HSE06 on r²SCAN+rVV10 geometries predicts that a free-standing (-101) film of 8 cation layers cut from monoclinic (P21/c) Hf0.5Zr0.5O2 (Hf and Zr in alternate planes, with 1 NH3 taken up on each face per 35 Å² cell) (remark: not checked against measurements) has a γ_surf (mean of both faces, relative to the crystal and free NH3 at 0 K) of 0.9 J m-2, an E_form from bulk monoclinic P21/c and free molecular NH₃ at 0 K of 252.3 meV per cation and an integral adsorption energy per NH₃, starting from the uncovered film (negative for exothermic uptake) of -1.067 eV.